First-principles data

| Formula | Space group | System | Method | Remark | Result |
|---|---|---|---|---|---|
| Ba2CaRuO6 | Fm-3m | (110) surface, 5.9 Å film | HSE06 | not the ground state | largest on-site spin moment 1.087 Bohr magnetons |
| orthorhombic Na2FeBr4 (sodium iron bromide) | Cmmm | - | TASK | - | largest on-site spin moment 3.693 Bohr magnetons |
| Mn2ZnC | P63/mmc | - | HSE06 | - | largest on-site spin moment 3.010 Bohr magnetons |
| PbFCl-type GdOCl(100) slab | - | 9.7 Å slab | PBEsol | - | largest on-site spin moment 6.856 Bohr magnetons |
| orthorhombic SrCuMnSe3 (strontium copper manganese selenide) | Cmcm | - | HSEsol | - | largest on-site spin moment 4.405 Bohr magnetons |
| tetragonal MgMnAu14 intermetallic | P4/mmm | neutral interstitial oxygen atom, supercell of 32 atoms | r2SCAN | doubtful: the result may have an error that comes from the set-up or the analysis | largest on-site spin moment 4.374 Bohr magnetons |
| Yb2MnS4 | I41/amd | - | HISS | - | largest on-site spin moment 4.340 Bohr magnetons |
| triclinic InCrBF6 | P1 | - | r2SCAN | - | largest on-site spin moment 3.669 Bohr magnetons; median energy of optical transitions 6.838 eV |
| Ruddlesden-Popper Ba2SnO4 | - | sodium-on-tin substitution, 1/5 substitution | DD-PBE0 | doubtful: differences from other cells or methods may come from unequal k-meshes, smearings or other settings | largest on-site spin moment 0.857 Bohr magnetons |
| rhombohedral TiCoPtAl intermetallic | R3m | - | r2SCAN | - | largest on-site spin moment 1.667 Bohr magnetons |
| α-PbO | - | iridium-on-lead substitution, 1/16 substitution | r2SCAN | doubtful: differences from other cells or methods may come from unequal k-meshes, smearings or other settings | largest on-site spin moment 0.632 Bohr magnetons |
| orthorhombic Ag2FeSnS4 (silver iron tin sulfide) | Pmn21 | - | r2SCAN | not the ground state | largest on-site spin moment 3.326 Bohr magnetons |
| β-Co2As2O7 | C2/m | (110) surface, 9.9 Å film | r2SCAN | - | largest on-site spin moment 2.671 Bohr magnetons |
| tetragonal MgMnSe2O8 | I-4m2 | - | r2SCAN | - | largest on-site spin moment 4.574 Bohr magnetons |
| orthorhombic Na2AuCoO4 (sodium gold cobalt oxide) | Amm2 | (010) slab, 9.0 Å slab | r²SCAN+rVV10 | not the ground state | largest on-site spin moment 1.627 Bohr magnetons |
| K2SrBe2F8 | R-3m | Ga substituting for Be, 1 in 8 | r²SCAN+D3(BJ) | doubtful: differences from other cells or methods may come from unequal k-meshes, smearings or other settings | largest on-site spin moment 0.169 Bohr magnetons |
| monoclinic Rb6Ag6SbSe17 | C2 | - | r2SCAN | - | largest on-site spin moment 0.292 Bohr magnetons |
| orthorhombic CaCu2O3 (calcium copper oxide) | Pmmn | nickel-on-calcium substitution, 1/8 substitution | HSE06 | - | largest on-site spin moment 1.735 Bohr magnetons |
| rhombohedral SrRhF6 (strontium rhodium fluoride) | R-3m | (11-20) slab, 7.2 Å slab | HSE06 | - | largest on-site spin moment 0.667 Bohr magnetons |
| tetragonal Ba3Tm2O5Cl2 | I4/mmm | - | PBEsol | - | largest on-site spin moment 1.814 Bohr magnetons |
| double perovskite Sr2CeIrO6(010) slab | - | 8.8 Å slab | HISS | - | largest on-site spin moment 0.548 Bohr magnetons |
| tetragonal ErAgTe2 (erbium silver telluride) | P-421m | - | HSE06 | - | largest on-site spin moment 2.995 Bohr magnetons |
| rhombohedral Ca2RuCuO6 (calcium ruthenium copper oxide) | R3 | - | PBEsol+SOC | - | largest on-site spin moment 1.087 Bohr magnetons; maximum absolute local orbital moment 0.049 Bohr magnetons |
| trigonal CsCrVCl6 (cesium chromium vanadium chloride) | P312 | - | WC | - | largest on-site spin moment 3.071 Bohr magnetons |